DFT results

Within r2SCAN+D3(BJ), C14H8AuP6O2 (P-1) (at 3 GPa) is found to have a density of states within about 0.4 eV of the Fermi level of 0.084 states/eV per atom.

Within r²SCAN, C1 Ti2 (P-3m1) (on the lattice of CV2) is found to have a density of states within about 0.2 eV of the Fermi level of 0.541 states/eV per atom, a mean Fermi velocity of 3.199 10⁵ m/s, a shear modulus (Hill average) of 103.9 GPa, a Young's modulus (Hill average) of 278.5 GPa, an elastic constant C11 of 592.1 GPa and an elastic constant C12 of 160.8 GPa.

Al3 As1 Ga3 N3 P2 (P1) was studied in GGA-PBEsol, where its formation energy equals -0.53 eV per atom.

Na2H4InO4Cl (P4/nmm) was studied in AM05 (remark: doubtful: it includes the strain energy of another functional's geometry), where its formation energy equals -1.40 eV per atom.